{"formula": "amorphous InGaZnO4 generated with a cooling rate of 3 K/ps", "case": "O atom (bonded to 2 In and 1 Ga; 2.54 Å from the defect) at an O vacancy holding one H (charge +1; as H on metal; the missing O was bonded to 3 In and 1 Zn; nearest metals In at 2.1 Å, In at 2.1 Å, In at 2.5 Å, Zn at 2.7 Å and Ga at 3.1 Å)", "xc": "HSE06 on r²SCAN geometries", "remark": "such values missed their lab check; a learned potential made the glass", "¹⁷O C_Q [MHz]": 5.75}
{"formula": "gas-phase reaction SiEt(NMe2)3 → SiH(NMe2)3 + C2H4", "xc": "transition-state theory on CCSD(T)//PBE0-D3(BJ)", "remark": "not checked against measurements", "log10 of the high-pressure-limit unimolecular rate constant k∞ in s⁻¹ at 200 °C": -28.4, "log10 of the high-pressure-limit unimolecular rate constant k∞ in s⁻¹ at 300 °C": -21.3, "log10 of the high-pressure-limit unimolecular rate constant k∞ in s⁻¹ at 400 °C": -16.3}
{"formula": "ligand redistribution IrF6(g) + Zn(C2H5)2(g) → Ir(C2H5)F5(g) + Zn(C2H5)F(g)", "xc": "CCSD(T)//ωB97X-D3(BJ)", "remark": "not checked against measurements; strong spin-orbit coupling is left out", "reaction enthalpy ΔH_r (298 K) [kJ mol⁻¹]": -151.6}
{"formula": "Ti(CH3)(NH)Cl3* + H* → Ti(NH)Cl3* + CH4* on TiN(100) (N/Ti termination)", "xc": "RPBE//rev-vdW-DF2", "activation barrier from reactants adsorbed at infinite separation [eV]": 1.10}
{"formula": "gas-phase reaction AsH2(OSiMe3) → AsH2 + OSiMe3", "xc": "a collision-limit estimate on ωB97M(2)//PBE0-D3(BJ)", "remark": "not checked against measurements", "log10 k_∞ (s⁻¹), upper bound, 200 °C": -19.3, "log10 k_∞ (s⁻¹), upper bound, 300 °C": -12.7, "log10 k_∞ (s⁻¹), upper bound, 400 °C": -8.1}
{"formula": "the second transition state in the aqueous cleavage of the Si-N bond of Si(NHSiH3)2F-NHSiH3 (a cluster model of silicon nitride) by HF with acetic acid", "case": "3 further explicit waters, etchant at 1 mol/L, its parts already together, associative path; at this point: H transfer", "xc": "B3LYP-D4/C-PCM", "r(Si–N_leaving) [Å]": 1.731, "imaginary frequency magnitude [cm^-1]": 393}
{"formula": "gas-phase reaction Ge(NMe2)3(OiPr) → Ge(NMe2)2(OiPr) + NMe2", "xc": "PBE0-D3(BJ)", "r(Ge-N), leaving ligand, reactant geometry [Å]": 1.827, "overall Wiberg-Mayer bond order between the leaving ligand and the rest of the complex": 0.81, "relaxed force constant of the bond that breaks [N/m]": 316, "Bader charge of the leaving ligand in the reactant [e]": -0.55, "electronic dissociation energy to unrelaxed fragments [kJ mol⁻¹]": 315}
{"formula": "reaction Ru(acac)2(CO)2(g) + 19/3 O3(g) → Ru(s) + 6 CO2(g) + 6 CO(g) + 7 H2O(g)", "case": "acac: acetylacetonate", "xc": "optB88-vdW//rev-vdW-DF2", "remark": "this method missed its lab check, putting depositions too far uphill", "reaction energy without zero-point or thermal corrections [eV]": -40.71, "reaction free energy at 200 °C with each gas at 1 bar [eV]": -49.19, "reaction free energy at 300 °C with each gas at 1 bar [eV]": -50.90, "reaction free energy at 400 °C with each gas at 1 bar [eV]": -52.59}
{"formula": "Ta2Si", "sg": "I4/mcm", "case": "Si interstitial, lowest-energy non-dumbbell interstitial found, in an open site", "xc": "PBEsol + dilute-defect thermodynamics with r²SCAN vibrations", "remark": "not checked against measurements", "log10 of the equilibrium defect concentration per lattice site at 400 °C in the stoichiometric crystal": -37.0, "log10 of the equilibrium defect concentration per lattice site at 400 °C with 0.2 at.% excess Si": -27.2, "log10 of the equilibrium defect concentration per lattice site at 400 °C with 0.2 at.% excess Ta": -50.2}
{"formula": "aqueous reaction that forms 2 mol of As(OH)3 from 1 mol each of H2O and As(OH)2(OAs(OH)2)", "case": "in pure water, 1 M undissociated molecules, continuum solvation only", "xc": "ωB97M-V/SMD//B3LYP-D4", "remark": "checked against only a few measurements", "Δ_rG(25 °C) [kJ mol⁻¹]": -12.7, "change in electronic energy on reaction [kJ mol⁻¹]": 17.9}
{"formula": "TiF7³⁻ ion in water solution", "case": "heptacoordinate PBP geometry, S = 0", "xc": "B3LYP-D4/C-PCM with no outer waters", "vibrational ZPE [kJ mol⁻¹]": 32.8, "harmonic vibrational wavenumber of the in-phase Ti–ligand stretch [cm^-1]": 515, "coordination number of Ti": 7}
{"formula": "surface reaction CH2CH_ads → CH2_ads + CH_ads at the Al/Co-terminated (110) surface of CoAl", "xc": "harmonic transition-state theory on optB88-vdW//rev-vdW-DF2", "remark": "the same calculation in rev-vdW-DF2 missed its lab check on barriers", "log10 k_f(200 °C) in s⁻¹": 0.7, "log10 k_f(300 °C) in s⁻¹": 2.9, "log10 k_f(400 °C) in s⁻¹": 4.5, "300 °C reverse rate constant per site at unit coverages, log10(k/s⁻¹)": 3.4}
{"formula": "surface reaction cyclo[C(CH2CH3)(SiI3)CHCHCHCH](ads) → EtCp(ads) + SiI3(ads) on CoSi2(111) with Si termination", "xc": "rev-vdW-DF2", "remark": "not checked against measurements", "reaction energy E_rxn, non-interacting separate adsorbates [eV]": -1.41}
{"formula": "P21/c phase of ZrO2", "case": "in-plane lattice fixed to the polar phase's (001) plane at -2% biaxial strain, most stable orientation of this phase", "xc": "r2SCAN", "remark": "not checked against measurements", "energy above the polar Pca2_1 film [meV per formula unit]": -41.6}
{"formula": "adsorbed CH2CHCH2 on the (321) surface of molybdenum", "case": "in-plane cell area 1.11 nm²", "xc": "rev-vdW-DF2", "remark": "a forced packing, past saturation", "work function Φ at 8.1 nm⁻² [eV]": 3.96, "mean Bader partial charge summed over each adsorbate, at 8.1 adsorbates per square nanometer [e]": -0.67}
{"formula": "hydroxylated (101) face of α-cristobalite (SiO2) bearing 4.9 Q³ silanols per nm²", "case": "etch step (*O)3SiBr + HCl(g) → (*O)2SiBrCl + *OH (HCl breaking the Si-O back bond), simulation cell of 1.63 nm²", "xc": "RPBE//r²SCAN+rVV10", "remark": "not checked against measurements", "adsorption energy of the pre-reaction complex (negative if exothermic) [eV]": -0.07, "reaction energy from separated reactants to product [eV]": 1.37, "reaction energy from separated reactants to product at the most favorable site found [eV]": 0.57}